Calculated properties

r2SCAN meta-GGA predicts that As-site-doped AlAs (F-43m) with 3.4×10²⁰ S atoms per cm³ (1.56% of that sublattice) (ordered doping, neutral -43m-symmetry centers, lattice parameters constrained to those of the undoped r2SCAN crystal) (remark: not checked against measurements) has an average S nearest-neighbor distance of 2.476 angstrom, a S off-centering distance of 0.00 angstrom and an average bond length of the replaced host atom before doping of 2.459 angstrom.